Computed values

At the PBEsol level, substitutional Al on the Ni site in rock-salt nickel oxide (doped with 12.5% aluminum) (remark: not the ground state) shows a lattice constant a of 4.107 Å, an avg. dopant–NN distance (6 neighbors) of 1.928 Å and a ΔV/V (per-atom volumes) of 0.781 %.

At the PBE+D3(BJ) level, P substituting for Se in PtSSe (P21/m) (12.5% P) shows a lattice constant a of 4.685 Å, a b-axis length of 3.671 Å, a cell parameter along the c axis of 6.348 Å, an avg. dopant–NN distance (3 neighbors) of 2.398 Å and a ΔV/V (per-atom volumes) of -2.034 %.

According to PBE, substitutional Sr on the Ba site in double perovskite Ba2LiOsO6 (doped with 12.5% strontium) has a lattice constant a of 8.149 Å, an avg. dopant–NN distance (12 neighbors) of 2.845 Å and a ΔV/V (per-atom volumes) of -1.199 %.

According to PBE, substitutional In on the Si site (next to 2 Co, 2 Ni and 6 Si) in orthorhombic CoNi4Si10 (Immm, No. 71) (doped with 10% indium) has a lattice constant a of 3.871 Å, a b-axis length of 5.538 Å, a cell parameter along the c axis of 19.48 Å, an avg. dopant–NN distance (10 neighbors) of 2.686 Å and a ΔV/V (per-atom volumes) of 5.119 %.

According to r2SCAN, triclinic NbWSi4 (P-1, No. 2) has a lattice constant a of 3.240 Å, a b-axis length of 4.602 Å, a cell parameter along the c axis of 6.493 Å, a crystallographic density D_x of 7.693 g/cm^3, an average nearest-neighbour interatomic distance of 2.635 Å and a mean interatomic distance between niobium and its 10 nearest neighbouring atoms of 2.666 Å.

At the PBE+D3(BJ) level, monoclinic ZrSnS2Se2 (P2/m, No. 10) shows a lattice constant a of 5.863 Å, a b-axis length of 3.709 Å, a cell parameter along the c axis of 6.598 Å, a crystallographic density D_x of 5.010 g/cm^3, an average nearest-neighbour interatomic distance of 2.621 Å and a conventional unit-cell parameter β of 93.67 deg.

At the r2SCAN level, rhombohedral InAlNSb (R3m, No. 160) shows a lattice constant a of 3.917 Å and a cell parameter along the c axis of 19.56 Å.

According to PBE+D3(BJ), substitutional Sc on the Ti site (next to 6 Se) in trigonal ordered TiS0.5Se1.5 (P3m1, No. 156) (1/8 substitution) has a lattice constant a of 3.460 Å, a cell parameter along the c axis of 11.95 Å, an avg. dopant–NN distance (6 neighbors) of 2.640 Å and a ΔV/V (per-atom volumes) of 1.181 %.

According to LDA, trigonal NiCuIn (P3m1, No. 156) has a lattice constant a of 4.212 Å, a cell parameter along the c axis of 5.227 Å, a crystallographic density D_x of 9.806 g/cm^3, an average nearest-neighbour interatomic distance of 2.545 Å and a shortest nearest-neighbor distance of 2.506 Å.

At the PBE level, B substituting for C (site 1 of 3) in Hf3Nb3C5 (Cm) (6.67% B) shows a lattice constant a of 5.610 Å, a b-axis length of 9.685 Å, a cell parameter along the c axis of 5.603 Å, an avg. dopant–NN distance (6 neighbors) of 2.295 Å and a ΔV/V (per-atom volumes) of 0.544 %.

According to PBEsol, substitutional O on the N site (site 3 of 4) in monoclinic YSc7N8 (C2/m, No. 12) (doped with 6.25% oxygen) has a lattice constant a of 20.92 Å, a b-axis length of 3.193 Å, a cell parameter along the c axis of 5.528 Å, an avg. dopant–NN distance (6 neighbors) of 2.303 Å and a ΔV/V (per-atom volumes) of -0.322 %.

At the PBE+D3(BJ) level, rhombohedral vanadium disulfide (VS2) (R-3m, No. 166) shows a lattice constant a of 3.128 Å, a cell parameter along the c axis of 17.48 Å, a crystallographic density D_x of 3.871 g/cm^3, an average nearest-neighbour interatomic distance of 2.332 Å and a mean interlayer spacing ⟨d⟩ of 5.825 Å.